Simulation summary

r²SCAN predicts that FePt2Ni [P4/mmm, tetragonal] (1.5 GPa) has a net magnetization of 1.3 μ_B/atom.
PBE gives ZnCr2O2Se2 [Cm] (spins ferromagnetic) a net magnetization of 0.9 μ_B/atom.
B3LYP gives nickel gallium sulfide [C2/m, monoclinic] (under uniaxial strain of +1.5% in the [010] direction) a net magnetization of 0.0 μ_B/atom.
SCAN predicts that CrAlO2Cl2 [Pmm2, orthorhombic] has a net magnetization of 0.5 μ_B/atom.
revPBE predicts that a 2D slab of cobalt(II) bromide (uniaxial strain ε_xx = +0.8%, x ∥ shortest lattice vector) has a net magnetization of 1.0 μ_B/atom.
r²SCAN+rVV10 gives VSnSe4 [P-3m1, trigonal] a net magnetization of 0.2 μ_B/atom.
PBEsol predicts that CuAlCr4S8 [F-43m] (-0.75% biaxial strain in the (001) plane) has a net magnetization of 0.9 μ_B/atom.
PBE gives Li4MoO4 [I4/m] (remark: doubtful: the k-mesh, or the interpolation on it, may be too coarse) a net magnetization of 0.1 μ_B/atom.
WC gives CoNi2Cu [P-6m2, hexagonal] a net magnetization of 0.7 μ_B/atom.
PBE+U predicts that EuVSi3 [P63/mmc, hexagonal] has a net magnetization of 0.0 μ_B/atom.
revTPSS gives Bi2FeAlO6 [R3, rhombohedral] (+2.4% biaxial strain in (11-20), no Poisson relaxation) a net magnetization of 0.5 μ_B/atom.
LDA predicts that Rb4FeSbCl12 [P4/mmm, tetragonal] (under biaxial strain of -1% in the (001) plane) has a net magnetization of 0.3 μ_B/atom.
HSEsol gives lanthanum manganite [R-3c, rhombohedral] a net magnetization of 0.8 μ_B/atom.
LDA gives WReTe4 [P-6m2, hexagonal] (1 GPa) a net magnetization of 0.0 μ_B/atom.
PBE gives VSn4S9Se [P3m1, trigonal] a net magnetization of 0.1 μ_B/atom.
PBEsol gives iron vanadate [Cmmm, orthorhombic] (15 GPa) a net magnetization of 0.2 μ_B/atom.